compound	symmetry	case	functional	shortest In-S distance (among the unstrained crystal's neighbours, at the highest stress) [Å]	longest In-S distance (among the unstrained crystal's neighbours, at the highest stress) [Å]	shortest In-P distance (among the unstrained crystal's neighbours, at the highest stress) [Å]	longest In-P distance (among the unstrained crystal's neighbours, at the highest stress) [Å]
InP	F-43m	ordered alloy formed by replacing 1 out of every 8 P atoms with S, In<sub>8</sub>P<sub>7</sub>S (F-43m), uncharged cell, stretched in the [111] direction with all other strains free to relax	r²SCAN	2.61	3.31	2.54	2.85